DFT results

At the r²SCAN+U level, trigonal AcCrUO6 [P-31c] shows a valence-band separation E_v1 − E_v2 within the VBM spin channel of 0.00 eV.